## Ag2PtMoTe6 in P-1
r2SCAN+rVV10 results
E_f: -0.17 eV per atom

## triclinic Fe3Ti2SiO10 in P1
r2SCAN+U results
E_f: -2.46 eV per atom